magnesium oxide, zirconium substitutional on magnesium (Zr_Mg), charge 0, spin 1, about D4h symmetry, nucleus: Mg with 6 O at 2.10 to 2.13 Å, 3.0 Å from the atom with the most spin, mean of 8 alike by DFT-HSE06 -> ²⁵Mg NQCC 1.28 MHz, EFG asymmetry parameter η 0.31, spin-up minus spin-down electron count in the atom's Voronoi cell 0.018 electrons, Nd↑ − Nd↓ in the atom's PAW sphere 0.002 electrons
h-boron nitride, carbon–magnesium defect pair (C_N–Mg_B), at the measured lattice, charge +1, spin 1/2, about Cs symmetry, nucleus: Mg with 3 N at 2.01 to 2.10 Å and 1 C at 2.10 Å, part of the defect, 2.01 Å from the atom with the most spin by r²SCAN on HSE06 geometries -> ²⁵Mg NQCC -13.3 MHz, spin-up minus spin-down electron count in the atom's Voronoi cell 0.014 electrons
beta-gallium oxide [No. 12], magnesium–magnesium defect pair (Mg_Ga–Mg_Ga), charge +1, spin 3/2, on the Ga site with 6 O at a mean 2.00 Å and the Ga site with 6 O at a mean 2.00 Å, about C1 symmetry, nucleus: Mg with 6 O at 1.97 to 2.15 Å, part of the defect, 2.15 Å from the atom with the most spin by PBEsol on HSE06 geometries -> ²⁵Mg NQCC -7.21 MHz, spin-up minus spin-down electron count in the atom's Voronoi cell -0.006 electrons